Simulation summary

gas-phase dissociation TiCl3(dmp) → TiCl3 + dmp, dmp: 3-dimethylaminopropyl by r2SCAN-D4//ωB97X-D3(BJ) (remark: not checked against measurements) => BDE(0 K) 2.77 eV
HfB2 (P6/mmm), dissolved Al, rich limits set by the pure elements or spontaneous vacancies, ignoring other compounds by RPBE on r2SCAN geometries (remark: not checked against measurements; may not be converged with the cell's size; this route is in doubt) => activation energy for interstitial diffusion at equilibrium under Hf-rich conditions, referenced to the most stable site 10.88 eV, activation energy for interstitial diffusion at equilibrium under B-rich conditions, referenced to the most stable site 12.70 eV
gas-phase dissociative electron attachment e⁻ + Sc(allyl)3 → Sc(allyl)2⁻ + allyl by B2GP-PLYP-D3(BJ)//ωB97X-D3(BJ) (remark: not checked against measurements; a ground state's spin is unsure) => thermodynamic energy threshold E_thr at 0 K 2.61 eV
P_In defect near the interface between Al₂O₃ and In-terminated InP(001), depth 3.0 Å into InP from interface 1 (top cation-terminated InP(001)/Al₂O₃ interface), bonded to 4 P by HSE06 hybrid DFT (remark: one site in one model) => net spin magnetic moment in charge state +2 0.00 μ_B, shortest interatomic distance from the P atom to a bonded neighbor, P, charge state +2 2.144 angstrom, IAO charge of the P atom, charge state +2 0.13 e